Computed values

Within r2SCAN, the bound C–vacancy pair, with the vacancy on the V site, in V₂N [P3̄1m] (C neighboring 6 V, matrix N moved off the regular sites, counting the energy to form the vacancy, CH₄ as C source and H₂ as by-product, removed V sent to its elemental reservoir) (remark: not checked against measurements; a site further from the vacancy may bind it more) is found to have a heat of solution without zero-point correction of 3.99 eV and an E_sol (with ZPE) of 3.45 eV.
Within LC-ωPBE-D3(BJ)/SMD//B3LYP-D4, the rupture of the Si–N linkage of Si(NH₂)₂(OH)–N(SiH₃)₂ (a molecular model of silicon nitride) by H₃PO₄ and H₃O⁺ acting together in water (3 more waters included explicitly, 1 mol dm⁻³ etchant with its components already associated, proceeds associatively) (remark: this method missed its lab check) is found to have a ΔG(isolated reactants → H-transfer TS4) at 25 °C of -46.9 kJ mol⁻¹, a free energy ΔG of the fourth reaction intermediate referenced to infinitely separated reactants (adduct, 25 °C) of -84.5 kJ mol⁻¹, a Gibbs free energy at 25 °C of the fifth transition structure (breaking Si–N bond) referenced to the infinitely separated reactants of -60.8 kJ mol⁻¹ and a ΔGPC relative to isolated reactants (T = 25 °C) of -117.7 kJ mol⁻¹.
Within r²SCAN+rVV10, the etch step (*Si)(*SiH)SiF2 + F2(g) → (*SiH)SiF3 + *SiF (F2 breaking the Si-Si back bond; once the site has reacted with 1 HF) on Si(110) with a monolayer of H (one on each outermost Si atom) (1.25 nm² surface cell) (remark: its k-points omit Γ, so the gap may be too wide) is found to have an energy of the highest occupied state of the initial slab, referenced to vacuum of -5.50 eV, a slab LUMO energy vs. vacuum before the reaction step of -3.45 eV, an E_HOMO − E_vac of the slab (after the step, any gaseous product desorbed) of -5.86 eV and an E_LUMO − E_vac of the slab (after the step, any gaseous product desorbed) of -3.78 eV.
Within LDA, the SnSSe-on-SnS₂ bilayer, with the SnSSe layer ordered Se-Sn-S upward, going from AbC AbC to AbC BcA stacking by sliding (site order bottom to top, uppercase = anion, coherently strained layers) (remark: not checked against measurements) is found to have a max. interlayer shear stress τ_max leaving AbC AbC stacking order of 574 MPa.